First-principles data

| Formula | Symmetry | Theory | Remark | Computed Eg [eV] | expt. |
|---|---|---|---|---|---|
| BaPr2Sc2O7 | P4_2/mnm, tetragonal | hybrid DFT (HSE06) | 4f levels left out | 5.2 | - |
| (B2H4Br2)(H2) | P-1 | hybrid DFT (HSE06) | - | 5.2 | - |
| RbK(BH4)2 | R-3m, rhombohedral | hybrid DFT (HSE06) | - | 7.4 | - |
| KDyMo2O8 | Pbcn | hybrid DFT (HSE06) | 4f levels left out | 5.0 | - |
| RbCd4As2P | R-3m, rhombohedral | hybrid DFT (HSE06) | - | 0.0 | - |
| LaCoO3 | C2/c, monoclinic | hybrid DFT (HSE06) | - | 3.6 | LaCoO3 (perovskite, R-3c): band gap = 0.5 eV (low-spin state, t2g to eg gap) |
| Ba2LuOsO6 | Fm-3m | hybrid DFT (HSE06) | - | 1.9 | - |
| RhSe6Cl3 | R-3c, rhombohedral | hybrid DFT (HSE06) | - | 2.6 | - |
| UAsP | P4/nmm | hybrid DFT (HSE06) | - | 0.0 | - |
| C12H20O4 | P21 | hybrid DFT (HSE06) | - | 6.6 | - |
| BaGa2Sn | Pnma, orthorhombic | DFT (r2SCAN) | - | 0.0 | - |
| Li4PbO4 | Cmcm, orthorhombic | hybrid DFT (HSE06) | - | 3.0 | - |